DFT results

Q: What does r²SCAN+rVV10 give for Pm-3m Ti3InN(100) on P-3m1 Ta2C(01-11), fit 2?
A: The interface separation energy is 4.32 J/m^2, the minimum atom–atom distance between film and substrate is 2.10 angstrom and the contact potential difference Φ(Ti3InN) − Φ(Ta2C) is -0.883 eV.

Task: estimate the r²SCAN+rVV10 with HSE06 band edges result for monolayer PtTe2 stacked on monolayer HgI2 (remark: this method failed a lab check: barrier for holes).
Answer: valence-band edge of HgI2 above that of PtTe2 -1.80 eV

Task: estimate the r²SCAN+rVV10 with HSE06 band edges result for a K2PdCl6(111) [Fm-3m]/BaCu2O2(100) [I41/amd] heterostructure.
Answer: valence-band edge of K2PdCl6 above that of BaCu2O2 -0.955 eV and conduction-band edge of K2PdCl6 above that of BaCu2O2 -1.40 eV

Q: What does r²SCAN+rVV10 with HSE06 band edges give for monolayer CH stacked on monolayer MoSe2 (remark: this method failed a lab check: barrier for holes)?
A: The valence-band edge of MoSe2 above that of CH is -0.214 eV.

Q: What does r²SCAN+rVV10 give for the HfO2(101) (tetragonal zirconia type)–Cu(111) interface?
A: The equilibrium interface separation deq is 2.00 angstrom.

Task: estimate the r2SCAN result for Cr2Mn3Ga (space group P-3m1).
Answer: cell volume per atom 14.3 A^3/atom

Task: estimate the r2SCAN result for Mn4FeGa3 (space group P-31m) (remark: the magnetic order is undecided).
Answer: magnetic moment 1.98 μ_B/atom

Q: What does r²SCAN+rVV10 with HSE06 band edges give for C2/m BaBiO3(001) on 4H SiC(0001)A?
A: The valence-band edge of BaBiO3 above that of SiC is 1.29 eV and the conduction-band edge of BaBiO3 above that of SiC is -1.27 eV.

Task: estimate the r²SCAN+rVV10 with HSE06 band edges result for monolayer GeSe on Cd(0001) (remark: this method failed a lab check: a barrier's change between two contacts, against spectra).
Answer: n-type Schottky barrier height 0.662 eV and p-type Schottky barrier height 1.21 eV

Task: estimate the r²SCAN+rVV10 with HSE06 band edges result for a ScNiSb(100) [F-43m]/Si(100) [Fd-3m] heterostructure.
Answer: valence-band edge of ScNiSb above that of Si 0.338 eV and conduction-band edge of ScNiSb above that of Si -0.417 eV

Task: estimate the r²SCAN+rVV10 with HSE06 band edges result for a Ba2ZnN2(001) [I4/mmm]/SrHfO3(010) [Pnma] heterostructure.
Answer: valence-band edge of Ba2ZnN2 above that of SrHfO3 1.96 eV and conduction-band edge of Ba2ZnN2 above that of SrHfO3 -2.59 eV

Task: estimate the r²SCAN+rVV10 result for Ni3Sn4(100) [C2/m]/Ir2Si(001) [Pnma].
Answer: interface separation energy 3.55 J/m^2, minimum atom–atom distance between film and substrate 2.44 angstrom and contact potential difference Φ(Ni3Sn4) − Φ(Ir2Si) -0.886 eV

Q: What does HSE06 with r²SCAN's spin-orbit shift give for PtSeS on MgAl2Se4?
A: The theoretical band gap of MgAl2Se4 is 2.10 eV and the theoretical band gap of PtSeS is 2.11 eV.

Q: What does r²SCAN+rVV10 give for TiW(111) [Fd-3m] [bcc (111)]/Co(111) [Fm-3m]?
A: The interface separation energy is 4.66 J/m^2, the minimum atom–atom distance between film and substrate is 2.47 angstrom and the contact potential difference Φ(TiW) − Φ(Co) is -0.991 eV.

Q: What does r²SCAN+rVV10 give for Fm-3m HfO2(111) on F-43m CdTe(111)B?
A: The interface separation energy is 0.407 J/m^2, the minimum atom–atom distance between film and substrate is 2.23 angstrom and the dipole potential step across the interface is -0.608 eV.

Q: What does r²SCAN+rVV10 with HSE06 band edges give for MgPdF6(21-3-2) [R-3] contacted by NbN(100) [Fm-3m] (remark: this method failed a lab check: a barrier's change between two metals on one substrate)?
A: The n-type Schottky barrier height is 0.781 eV and the p-type Schottky barrier height is 3.46 eV.

Task: estimate the r2SCAN result for the Mo3Si/InP(001) interface.
Answer: interfacial energy per unit area (γ_int) 0.973 J/m^2

Q: What does r²SCAN+rVV10 give for Pt(111) [Fm-3m]/ScVO4(101) [I41/amd], lattice match 2?
A: The minimum atom–atom distance between film and substrate is 2.17 angstrom and the dipole potential step across the interface is 1.18 eV.

Q: What does r²SCAN+rVV10 with HSE06 band edges give for HfZrO4(101) [P-1] [baddeleyite (-101)] contacted by SiTe2(0001) [P-3m1], lattice match 3 (remark: this method failed a lab check: a barrier's change between two metals on one substrate)?
A: The n-type Schottky barrier height is 2.50 eV and the p-type Schottky barrier height is 2.86 eV.

Q: What does HSE06 + spin-orbit coupling give for the interface of Al0.4375Ga0.5625As with GaAs0.75P0.25, strained to GaAs (001)?
A: The conduction-band edge of GaAs0.75P0.25 above that of Al0.4375Ga0.5625As is -0.224 eV, the valence-band edge of Al0.4375Ga0.5625As above that of GaAs0.75P0.25 is -0.185 eV, the theoretical band gap of Al0.4375Ga0.5625As is 1.92 eV and the theoretical band gap of GaAs0.75P0.25 is 1.51 eV.

Q: What does r²SCAN+rVV10 give for In(101) [I4/mmm]/PtCoO2(0001) [R-3m]?
A: The interface separation energy is 4.33 J/m^2, the minimum atom–atom distance between film and substrate is 2.54 angstrom and the contact potential difference Φ(In) − Φ(PtCoO2) is -1.29 eV.

Task: estimate the r²SCAN+rVV10 with HSE06 band edges result for a BN(111)A [F-43m]/ZnSiO3(100) [C2/c] heterostructure, lattice match 2.
Answer: valence-band edge of BN above that of ZnSiO3 2.58 eV and conduction-band edge of BN above that of ZnSiO3 2.82 eV

Q: What does r²SCAN+rVV10 with HSE06 band edges give for an YN(100) [Fm-3m]/C(100) [Fd-3m] heterostructure?
A: The valence-band edge of YN above that of C is 0.654 eV and the conduction-band edge of YN above that of C is -3.59 eV.

Q: What does r²SCAN+rVV10 give for Fm-3m AgCl(100) on P-62m SrP(10-10)?
A: The interface separation energy is 1.59 J/m^2, the minimum atom–atom distance between film and substrate is 2.42 angstrom and the dipole potential step across the interface is 2.21 eV.

Q: What does r²SCAN+rVV10 give for Li(110) on ZrC(001) (rock salt structure)?
A: The work of interfacial separation per unit area is 1.60 J/m^2, the Wad (capped at 2γ_metal) is 1.10 J/m^2, the contact angle (CA) is 0 deg and the equilibrium interface separation deq is 1.94 angstrom.

Task: estimate the r2SCAN result for Ni4Cu3Si (space group I4/mmm).
Answer: ΔHf -0.17 eV atom⁻¹

Task: estimate the r²SCAN+rVV10 result for MgPd(100) [Pm-3m]/ThS2(001) [Pnma], lattice match 4 (remark: this method failed a lab check: work of separation).
Answer: interface separation energy 1.62 J/m^2

Q: What does r²SCAN+rVV10 give for Pm-3m KMgH3(110) on F-43m ZnSe(110)?
A: The interface separation energy is 0.972 J/m^2, the minimum atom–atom distance between film and substrate is 1.70 angstrom and the dipole potential step across the interface is -1.60 eV.

Task: estimate the r²SCAN+rVV10 result for Pt(110) [Fm-3m]/La2O2Te(103) [I4/mmm] (remark: this method failed a lab check: work of separation).
Answer: interface separation energy 2.01 J/m^2

Q: What does r²SCAN+rVV10 with HSE06 band edges give for monolayer MoS2 on In(001) (remark: this method failed a lab check: a barrier's change between two contacts, against spectra)?
A: The n-type Schottky barrier height is 0.357 eV and the p-type Schottky barrier height is 1.72 eV.

Task: estimate the r²SCAN+rVV10 result for P6/mmm NbB2(11-20) on I4/mcm Nb5Si3(101).
Answer: interface separation energy 4.20 J/m^2, minimum atom–atom distance between film and substrate 2.01 angstrom and contact potential difference Φ(NbB2) − Φ(Nb5Si3) 1.23 eV

Task: estimate the r²SCAN with HSE06 band edges result for the Pt/CdS(10-10) interface (remark: this method failed a lab check: a barrier's change between two contacts on one III–V crystal; this method failed a lab check: a barrier's change between two nitrides or other such compounds on Si or Ge).
Answer: n-type Schottky barrier height 0.452 eV and p-type Schottky barrier height 1.71 eV
In experiments on Pt on CdS, the Schottky barrier for electrons is 1.1 eV (300 K, n-type, chemically prepared surface, photoelectric).